DFT results

crystal	space group	functional	elastic Debye temperature θ_D [K]
Zn3PbSe4	Pm-3m	HISS	262.6